Simulation summary

With r2SCAN, we obtain for Ce2Ru2Al in Cmce a nearest-neighbour bond length d(Ru–Al) of 2.56 Å and a nearest-neighbour bond length d(Ce–Ru) of 2.62 Å.
With r2SCAN, we obtain for Hf2Al6Ge in C2/m, no. 12 a NN Al–Al separation of 2.66 Å and a nearest-neighbour bond length d(Hf–Ge) of 2.66 Å.
With r2SCAN+U, we obtain for CaMnMo2O8 in I-4m2, no. 119 a nearest-neighbour bond length d(Mo–O) of 1.76 Å, a nearest-neighbour bond length d(Mn–O) of 2.24 Å and a nearest-neighbour bond length d(Ca–O) of 2.27 Å.
Calculations on C20H20F4N8O10 in P-1, no. 2 with r2SCAN+rVV10 yield a nearest-neighbour bond length d(H–N) of 1.02 Å, a nearest-neighbour bond length d(C–H) of 1.09 Å, a nearest-neighbour bond length d(C–O) of 1.23 Å and a nearest-neighbour bond length d(C–F) of 1.34 Å.
With r2SCAN, we obtain for Y12Fe6Bi in Im-3 a NN Fe–Fe separation of 2.17 Å, a nearest-neighbour bond length d(Y–Fe) of 2.75 Å and a nearest-neighbour bond length d(Y–Bi) of 3.53 Å.
With r2SCAN+rVV10, we obtain for Nd4NI3Cl2 in C2/m, no. 12 a nearest-neighbour bond length d(Nd–N) of 2.45 Å, a nearest-neighbour bond length d(Nd–Cl) of 2.81 Å and a nearest-neighbour bond length d(Nd–I) of 3.19 Å.
With r2SCAN, we obtain for Rh4Si3As in Pm a nearest-neighbour bond length d(Rh–Si) of 2.40 Å and a nearest-neighbour bond length d(Rh–As) of 2.42 Å.
Calculations on Hf4BiSbAs2 in P-6m2, no. 187 with r2SCAN yield a nearest-neighbour bond length d(Hf–As) of 2.65 Å, a nearest-neighbour bond length d(Hf–Sb) of 2.93 Å and a nearest-neighbour bond length d(Hf–Bi) of 3.00 Å.
With r2SCAN, we obtain for PtSi2 in Cmce, no. 64 a NN Si–Si separation of 2.40 Å and a nearest-neighbour bond length d(Pt–Si) of 2.46 Å.
With r2SCAN, we obtain for Er2SiO4Se in Pbcm, no. 57 a nearest-neighbour bond length d(Si–O) of 1.63 Å, a nearest-neighbour bond length d(Er–O) of 2.31 Å and a nearest-neighbour bond length d(Er–Se) of 2.85 Å.
With r2SCAN, we obtain for CsNpSF2 in Cmcm, no. 63 a nearest-neighbour bond length d(Np–F) of 2.24 Å, a nearest-neighbour bond length d(Np–S) of 2.88 Å and a nearest-neighbour bond length d(Cs–F) of 2.97 Å.
With r2SCAN+rVV10, we obtain for Cs10Po4Se in I4/m, no. 87 a nearest-neighbour bond length d(Cs–Se) of 3.68 Å and a nearest-neighbour bond length d(Cs–Po) of 3.88 Å.
With r2SCAN, we obtain for Fr2AmF6 in P-3m1 a nearest-neighbour bond length d(Am–F) of 2.15 Å and a nearest-neighbour bond length d(Fr–F) of 3.15 Å.
Calculations on BiAuS2 in R-3m, no. 166 with r2SCAN+rVV10 yield a nearest-neighbour bond length d(Au–S) of 2.26 Å and a nearest-neighbour bond length d(Bi–S) of 2.81 Å.
With r2SCAN, we obtain for Ba3InAlSi2 in Imm2, no. 44 a nearest-neighbour bond length d(Al–Si) of 2.56 Å, a nearest-neighbour bond length d(In–Si) of 2.68 Å, a nearest-neighbour bond length d(Ba–Al) of 3.49 Å, a nearest-neighbour bond length d(Ba–Si) of 3.51 Å and a nearest-neighbour bond length d(Ba–In) of 3.57 Å.
With r2SCAN+rVV10, we obtain for C15H14BrN3O2S in P-1, no. 2 a nearest-neighbour bond length d(C–S) of 1.69 Å and a nearest-neighbour bond length d(C–Br) of 1.90 Å.
Calculations on Sr3NiGa3 in C2/m, no. 12 with r2SCAN yield a nearest-neighbour bond length d(Ni–Ga) of 2.42 Å, a NN Ga–Ga separation of 2.76 Å and a nearest-neighbour bond length d(Sr–Ga) of 3.22 Å.
Calculations on Fe3Ni in I4/mmm with r2SCAN yield a NN Fe–Fe separation of 2.45 Å and a nearest-neighbour bond length d(Fe–Ni) of 2.45 Å.
With r2SCAN, we obtain for Ti2Rh3Ir3 in Pm, no. 6 a nearest-neighbour bond length d(Rh–Ir) of 2.68 Å, a NN Ir–Ir separation of 2.69 Å, a NN Rh–Rh separation of 2.69 Å and a nearest-neighbour bond length d(Ti–Ir) of 2.70 Å.
Calculations on KTl2PaF8 in I-4m2, no. 119 with r2SCAN yield a nearest-neighbour bond length d(Pa–F) of 2.22 Å, a nearest-neighbour bond length d(K–F) of 2.76 Å and a nearest-neighbour bond length d(Tl–F) of 2.79 Å.
With r2SCAN+U, we obtain for Li2SrPuCl8 in P-1 a nearest-neighbour bond length d(Li–Cl) of 2.36 Å, a nearest-neighbour bond length d(Pu–Cl) of 2.57 Å and a nearest-neighbour bond length d(Sr–Cl) of 2.82 Å.
Calculations on Ca5Pd2In in I4/mcm with r2SCAN yield a NN Pd–Pd separation of 2.77 Å, a nearest-neighbour bond length d(Ca–Pd) of 3.04 Å and a nearest-neighbour bond length d(Ca–In) of 3.37 Å.
With r2SCAN, we obtain for Ni2MnGa in C2/m, no. 12 a nearest-neighbour bond length d(Ni–Ga) of 2.48 Å and a nearest-neighbour bond length d(Ni–Mn) of 2.48 Å.
With r2SCAN, we obtain for hambergite (Be2(BO3)(OH)) a nearest-neighbour bond length d(H–O) of 0.97 Å, a nearest-neighbour bond length d(B–O) of 1.37 Å and a nearest-neighbour bond length d(Be–O) of 1.61 Å.